Calculated properties

crystal; symmetry; case; theory; formation energy [eV]
Pd₁₃In₃; Amm2; neutral missing Pd atom (VPd) (site 5 of 7), 32-atom simulation cell, Pd-rich chemical potentials; DFT-r2SCAN; 1.28
Ba6HfO8; Fm-3m; neutral Ba vacancy, 30-atom cell, from the pure elements; MACE-MPA-0 (machine-learned potential); 5.50